hybrid DFT (HSE06) predicts that MoNi3 (space group P63/mmc, no. 194) (remark: doubtful: it includes the strain energy of another functional's geometry) has a ΔHf of 0.16 eV atom⁻¹.
DFT-LDA predicts that SnGe2SSe2 (space group P3m1, no. 156) (remark: doubtful: it includes the strain energy of another functional's geometry) has a ΔHf of -0.35 eV atom⁻¹.
WC gives Al2Se2Te (space group I41md, no. 109) an orientationally averaged effective hole mass (harmonic average) of 1.502 m0.
DFT (r2SCAN) predicts that the (11-20) facet of NiCu4Al2 (space group R3m, no. 160) (5.3 Å film) has a density of states N(E) averaged over approximately EF ± 0.2 eV of 0.473 states/eV per atom.
r2SCAN+SOC gives the (110) facet of Hf2VC3 (space group I4/mmm, no. 139) (6.7 Å film) a workfunction of 3.59 eV.
rVV10 gives Ir substituting for Nb (site 2 of 2) in NbSe2 (space group P63/mmc) (1 in 12) (remark: doubtful) an energy of substitution of 1.91 eV.
r2SCAN+rVV10 gives a 2D sheet of PtTeCl2 (space group P-1, no. 2) (1 layer) an EA of 5.41 eV.
MACE-MPA-0 (machine-learned potential) gives Pd substituting for In in alpha′-Ag3In (space group Pm-3m) (1 in 8) an energy of substitution of -0.08 eV.
HISS+SOC gives the Cs_{Rb} defect (6-fold site) in Rb4CdBr6 (space group R-3c, no. 167) (1 in 16) a calculated largest gap near EF of 4.905 eV and a calculated highest occupied to lowest unoccupied eigenvalue gap of 4.905 eV.
DFT (PBEsol) predicts that the V_{O}× defect (next to 1 Hf and 2 Ti) in Hf2TiGeO8 (space group Pmmm, no. 47) (36-atom cell, from the pure elements) has a defect formation enthalpy ΔHf of 5.13 eV.
hybrid DFT (HSE06) predicts that the Al_{Sn} defect in Sn2Si3C2Ge3 (space group C2, no. 5) (1 in 6) (remark: doubtful: it includes the strain energy of another functional's geometry) has an energy of substitution of -0.33 eV.
vdW-DF-C09 gives the V_{Cu}× defect (site 3 of 5) in AgCu8Sn3 (space group C2, no. 5) (48-atom cell, from the pure elements) (remark: doubtful: it includes the strain energy of another functional's geometry) a defect formation enthalpy ΔHf of 0.40 eV.
hybrid DFT (HSE06) predicts that a 2D sheet of CoTeBr (space group Pmmn, no. 59) (2 layers) has a density of states N(E) averaged over approximately EF ± 0.2 eV of 0.234 states/eV per atom, a spin polarization near the Fermi level of 8.94 % and a largest local spin magnetic moment μ_spin of 0.819 Bohr magnetons.
DFT (r2SCAN) predicts that kesterite-type CZTS has a calculated largest gap near EF of 0.475 eV and a calculated highest occupied to lowest unoccupied eigenvalue gap of 0.475 eV.
BEEF-vdW gives the V_{Hf}× defect (site 1 of 3) in MgHf3Pd4 (space group P4/mmm, no. 123) (32-atom cell, from the pure elements) (remark: doubtful: it includes the strain energy of another functional's geometry) a defect formation enthalpy ΔHf of 1.35 eV.
r2SCAN+D3(BJ)-ATM predicts that Na2SrO2 (space group P-3m1, no. 164) has a calculated minimum vertical band gap of 3.469 eV.
DFT (PBEsol) gives the V_{Fe}× defect (site 6 of 6) in Fe14ZnGe (space group Cmmm, no. 65) (32-atom cell, from the pure elements) a defect formation enthalpy ΔHf of 1.78 eV.
DFT-LDA predicts that the (11-20) surface of PtPd (space group P-6m2) (12.2 Å film) has a workfunction of 5.45 eV.
r2SCAN+rVV10 predicts that the Zn_{In} defect in HfTi2In (space group P4/mmm, no. 123) (1 in 8) has an energy of substitution of 0.40 eV.
DFT (r2SCAN) gives the (100) facet of MgPt5Pd2 (space group I4/mmm, no. 139) (5.8 Å film) a density of states N(E) averaged over approximately EF ± 0.2 eV of 1.308 states/eV per atom.
r2SCAN+D3(BJ) gives a sheet of WVS4 (space group Pmma) (2 layers) a density of states N(E) averaged over approximately EF ± 0.2 eV of 0.444 states/eV per atom.
DFT (r2SCAN) gives Ni5Pt3Pd6Al2 (space group C2) an average bond length from Pt to its 12 closest atoms of 2.686 Å and an average bond length from Ni to its 12 closest atoms of 2.671 Å.
hybrid DFT (HSE06) predicts that the H_{i}× defect in Ti5Ru6Al (space group Immm, no. 71) (24-atom cell) has a density of states N(E) averaged over approximately EF ± 0.4 eV of 0.143 states/eV per atom.
r2SCAN+rVV10 predicts that the Co_{Pb} defect in pyrite-type lead dioxide (space group Pa-3, no. 205) (1 in 8) (remark: doubtful) has a net magnetic moment of the simulation cell (spin only) of 1.031 Bohr magnetons and a largest local spin magnetic moment μ_spin of 0.799 Bohr magnetons.